When the (0001) surface of corundum-type Ti2O3 [R-3c] (9.3 Å film) is calculated with CHGNet 0.3.0 (machine-learned potential), the γ_surf is 0.75 J/m^2.